crystal & symmetry & system & functional & remark & substitution energy [eV] \\
\hline
trigonal HgZn$_3$Se$_2$Te$_2$ & P3m1 & $\mathrm{In_{Zn}}$ center (next to 4 Se), 1 in 12 & DFT (LDA) & doubtful: it includes the strain energy of another functional's geometry & 0.89 \\